formula & space group & case & method & remark & result \\
\hline
YPd$_2$Si$_2$ & No. 139 & - & r²SCAN+SOC & - & volume 17.0 Å³/atom \\
MgZr$_3$C$_2$ & No. 194 & B replacing C, 1 of 12 replaced & MACE-MPA-0 (machine-learned potential) & - & substitution energy 0.90 eV \\
Zr$_4$IrPt$_7$Ag$_4$ & No. 5 & pair in the far arrangement & DFT (PBEsol) & doubtful & interaction energy of the pair (negative for attraction) 0.031 eV \\
CaMgCu & No. 57 & In replacing Mg, 1 of 8 replaced & DFT (PBEsol) & - & density of states within about 0.4 eV of the Fermi level 0.516 states/eV per atom \\
Ti$_3$CrC$_4$ & No. 166 & neutral C vacancy defect (next to 6 Ti), 32-site supercell & r²SCAN+rVV10 & - & density of states within about 0.4 eV of the Fermi level 0.365 states/eV per atom; spin polarisation near the Fermi level 42.62 %; net spin moment of the cell 6.7 μB; largest spin moment on one atom 1.866 μB \\
silicon(IV) oxide (SiO$_2$) & No. 72 & vanadium replacing Si (site 2 of 2), 1 of 12 replaced & DFT (r2SCAN) & - & net spin moment of the cell 1 μB; largest spin moment on one atom 0.789 μB \\
Hf$_5$Se$_4$(110) surface & No. 87 & d$_{slab}$ = 21.9 Å & DFT (r2SCAN) & - & work function 3.42 eV \\
tetragonal CrFePt6 & P4/mmm, tetragonal & - & PBEsol+DMFT & - & theoretical band gap 0.00 eV \\
TiPd$_2$(001) surface & No. 139 & d$_{slab}$ = 17.2 Å & DFT (PBEsol) & - & theoretical band gap 0.00 eV \\
La6YSe8 & I4/mmm & neutral Se vacancy (6-fold site), 30-atom cell, from the pure elements & vdW-DF & doubtful: it includes the strain energy of another functional's geometry & formation energy 4.65 eV \\
ordered Cd$_{0.5}$Hg$_{0.5}$Se$_{0.5}$Te$_{0.5}$(010) surface & No. 26 & d$_{slab}$ = 7.7 Å & DFT-LDA & - & electron affinity 4.35 eV \\
NbTi$_5$O$_{12}$ & No. 12 & neutral O vacancy defect (site 1 of 5), 36-site supercell & DFT (r2SCAN) & - & density of states within about 0.4 eV of the Fermi level 0.428 states/eV per atom \\
rhombohedral RbK2TiCl6 & R-3, rhombohedral & - & DFT (PBEsol) & - & transverse speed of sound in a polycrystal 1.603 km/s; elastic Debye temperature 172.0 K \\
cobalt pyroborate (Co$_2$B$_2$O$_5$) & No. 2 & F replacing O (site 5 of 5), 1 of 20 replaced & r²SCAN+rVV10 & - & net spin moment of the cell 23 μB; largest spin moment on one atom 2.628 μB \\
ScZn2 & P63/mmc & (10-10) surface, 13.5 Å film & vdW-DF-C09 & - & work function 2.64 eV \\
CsNa2CuS2 & I4/mmm & (100) surface, 7.4 Å film & DFT (PBEsol) & doubtful: the cells may differ in a second way, such as a distortion that only some of them made, so their differences needn't come from the stated change & electron affinity 2.21 eV \\
FeCo$_5$Ga$_6$ & No. 71 & - & DFT (PBEsol) & - & volume 11.4 Å³/atom \\
Si$_2$CGe(100) surface & No. 42 & d$_{slab}$ = 12.2 Å & DFT (r2SCAN) & - & ionization potential 4.99 eV \\
ScNi4Au & F-43m & neutral Ni-on-Au antisite, 24-atom cell, from the pure elements & BEEF-vdW & doubtful: it includes the strain energy of another functional's geometry & formation energy 0.60 eV \\
RuIrPd(11$\bar{2}$0) surface & No. 156 & d$_{slab}$ = 5.4 Å & DFT (r2SCAN) & - & work function 4.87 eV \\
TaCo$_8$ & No. 139 & neutral Co vacancy defect (next to 10 Co and 2 Ta), 27-site supercell & r²SCAN+rVV10 & - & density of states within about 0.4 eV of the Fermi level 0.816 states/eV per atom; spin polarisation near the Fermi level -57.50 %; net spin moment of the cell 34.31 μB; largest spin moment on one atom 1.763 μB \\
CsNaCd2Sb2 & P-3m1 & (11-20) surface, 12.1 Å film & DFT (PBEsol) & - & electron affinity 3.30 eV \\
ZrAuIn & No. 186 & - & DFT (r2SCAN) & - & volume 21.1 Å³/atom \\
Y$_4$Al$_4$O$_{11}$ & No. 6 & Ca replacing Y (site 1 of 4), 1 of 8 replaced & hybrid DFT (HSE06) & - & theoretical gap between filled and empty levels 0.000 eV; largest spin moment on one atom 0.057 μB \\
TiSn2Pt2Se10 & - & neutral Se vacancy (next to 1 Pt and 2 Sn) in a sheet, 30-atom cell & DFT (PBEsol) & - & work function 5.06 eV \\
BaSr2In3 & - & (101) film, about 8 Å thick ({310} on the underlying cubic axes) & DFT (r2SCAN) & doubtful & work function 2.96 eV \\
Ta$_6$GaSb & No. 200 & - & OFR2 & - & density of states within about 0.4 eV of the Fermi level 0.971 states/eV per atom \\
FePt$_5$(10$\bar{1}$0) surface & No. 189 & d$_{slab}$ = 16.5 Å & HSE03 & doubtful: it includes the strain energy of another functional's geometry & surface energy 2.09 J/m2 \\
MnBiSe$_2$Br & No. 62 & - & HSEsol & not the ground state & largest spin moment on one atom 4.636 μB \\
Hf$_5$TiC$_6$ & No. 164 & neutral C vacancy defect (site 2 of 3), 36-site supercell & DFT (r2SCAN) & - & mean outward shift of the defect site's first shell of neighbours 0.137 Å; largest shift of a host atom 0.178 Å \\
KFeAgF6 & C2 & - & hybrid DFT (HSE06) & doubtful & hole mass (harmonic mean over directions) 5.175 m_e \\
In3AlP4 & R-3m & - & r²SCAN+D4 & - & formation energy -0.17 eV/atom \\